{"formula": "β-Ga2O3", "case": "temperature: 300", "observed": "thermal conductivity = 21 W/(m K) (β)", "xc": "DFT-PBEsol", "lattice thermal conductivity κl parallel to c at room temperature from Boltzmann transport calculations with the PBEsol functional [W m⁻¹ K⁻¹]": 15.57}
{"formula": "Cs2BiVO6", "sg": "Pnma", "case": "temperature: 300", "xc": "DFT-PBEsol", "lattice thermal conductivity κl parallel to c at room temperature from Boltzmann transport calculations with the PBEsol functional [W m⁻¹ K⁻¹]": 0.31}
{"formula": "BO19Ta7", "sg": "Pm", "case": "temperature: 300", "xc": "DFT-PBEsol", "lattice thermal conductivity κl parallel to c at room temperature from Boltzmann transport calculations with the PBEsol functional [W m⁻¹ K⁻¹]": 1.35}
{"formula": "sapphire (Al2O3)", "case": "temperature: 300", "observed": "thermal conductivity = 33 W/(m K) (α, corundum, single crystal, along c, undoped)", "xc": "DFT-PBEsol", "lattice thermal conductivity κl parallel to c at room temperature from Boltzmann transport calculations with the PBEsol functional [W m⁻¹ K⁻¹]": 36.66}
{"formula": "Ge2O6Ti", "sg": "P42/mnm", "case": "temperature: 300, grain: 20", "xc": "DFT-PBEsol", "lattice thermal conductivity κl parallel to c at room temperature from Boltzmann transport calculations with the PBEsol functional [W m⁻¹ K⁻¹]": 17.98}
{"formula": "Al6Ba4O13", "sg": "I-43m", "case": "temperature: 300", "xc": "DFT-PBEsol", "lattice thermal conductivity κl parallel to c at room temperature from Boltzmann transport calculations with the PBEsol functional [W m⁻¹ K⁻¹]": 1.32}